Calculated properties

According to r²SCAN+rVV10, the etch step (*O)SiF3 + HF(g) + NH3(g) → *OH + NH3(g) + SiF4(g) (HF breaking the last Si-O back bond, with NH3 as the proton's relay; once the site has reacted with 1 HF) on a-SiO2 surface, OH coverage 4.1 nm⁻² (reactant-state bonds at one Si centre: r(Si–F) = 1.56/1.57/1.57 Å, r(Si–O) = 1.59 Å, cell area = 1.45 nm²) (remark: one patch of a glass that a learned potential made; one site of one small amorphous model; the surface is metastable, as it has a lower form) has a length of the new O-H bond in the product of 0.96 Å.